Computed values

1. Ti at the (20-21)[1-210] symmetric tilt grain boundary in hcp Ru, substituting for Ru, 4.18 solute atoms per nm²: PBEsol + Landauer transport (remark: the same calculation in r2SCAN missed its lab check on pure metals' clean boundaries; may not be converged) specific resistance added to the clean boundary's 0.164 fΩ m², specific resistance 0.636 fΩ m², mean electron reflection probability 48.7 %, Landauer conductance per area 0.7662 ×10¹⁵ S/m²